Fr4H3F (Pm-3m) | r2SCAN+rVV10 shifted to the HSE06 gap | direct contribution to the absorption coefficient at 589 nm: 0.00 per μm | ideal solar cell efficiency η (thickness L = 0.5 μm, direct absorption): 7.2 %